| Compound | Space group | Case | Method | Result |
|---|---|---|---|---|
| NaLi2 | Fd-3m | at 2.5 GPa | LDA+SOC | density of states N(E) averaged over approximately E_F ± 0.2 eV 0.471 states/eV per atom |
| AuLi₃ | Fm3̄m | - | DFT-PBE | density of states N(E) averaged over approximately E_F ± 0.2 eV 0.337 states/eV per atom; average band velocity magnitude at E_F 7.122 10⁵ m/s |
| rutile IrO₂ | - | uniaxial strain ∥ [001]: +1% | DFT-PBEsol | density of states N(E) averaged over approximately E_F ± 0.2 eV 0.469 states/eV per atom; energy relative to the unstrained structure 1.679 meV atom⁻¹; uniaxial stress (+ tensile, − compressive) 5.238 GPa |
| GeSi₃W₂ | Amm2 | +1.6% (001) biaxial strain | DFT (LDA) | density of states N(E) averaged over approximately E_F ± 0.2 eV 0.117 states/eV per atom |